SrZrO3 (perovskite, 8 f.u.) with 1 Al-for-Zr and 1 Nb-for-Zr substitutions, lowest arrangement found, stress-free, space group P-1 / r2SCAN+rVV10 (remark: not checked against measurements) / average Sr–ligand bond length 2.705 angstrom / d_min of Sr bonds 2.485 angstrom / Sr effective coordination number 8.8 / largest strontium shift from the ideal position 0.18 angstrom / average Zr–ligand bond length 2.086 angstrom / d_min of Zr bonds 2.060 angstrom